Computed values

Zn₃Cu₂Au₄(0 0 1) slab (C2/m, no. 12), 5.9 Å film; PBEsol (remark: doubtful: the k-mesh, or the interpolation on it, may be too coarse); N(E) within ~0.2 eV of EF 0.316 states/eV per atom
Sc6PtCu5 (Cmmm), neutral H interstitial, 36-atom cell, from the pure elements; r²SCAN; formation energy -0.45 eV
SrNi4In2 (I4/mcm), Al substituting for In, 1 in 8; PBEsol; substitution energy E_sub -0.70 eV
ScSrSb (I4/mmm, no. 139), neutral antimony vacancy (VSb), 30-atom cell; HSE12s; N(E) within ~0.4 eV of EF 0.906 states/eV per atom
SnAsSe₃ (R3m, no. 160), nanosheet, 1 layer; rev-vdW-DF2; N(E) within ~0.2 eV of EF 0.540 states/eV per atom
IrSnS4 (C2/m); rVV10; lowest zone-centre optic mode frequency (negative when imaginary) 56.68 cm⁻¹
ZrHf₃Se₅Te₃ (Cm, no. 8), phosphorus substitutional on selenium (PSe) (site 5 of 5), 10% P; r2SCAN+D3(BJ); calculated highest occupied to lowest unoccupied eigenvalue gap 0.000 eV
Ni₂Y₃Si₂(1 0 0) slab (Immm, no. 71), 8.0 Å film; MACE-MPA-0 (machine-learned potential); surface energy per unit area 1.42 J/m2